Calculated properties

SiO2 on Si0.75Ge0.25(001) strained to Si, Si dangling bond (backed by two Si and one Ge, a centre of the Pb family) near the interface, 0.9 Å into the Si0.75Ge0.25 from interface 1, total charge -1, reaction: Si-H + H in a bond of the channel → bare Si + H2 by HISS (remark: one path at one site in one model; the bonds that change differ from those named; the same calculation in HSE06 missed its lab check) => energy of the initial state relative to the neutral dangling bond alone, H2 in the gas and an electron at the conduction edge of Si0.75Ge0.25 -0.28 eV, energy of the transition state relative to the neutral dangling bond alone, H2 in the gas and an electron at the conduction edge of Si0.75Ge0.25 0.84 eV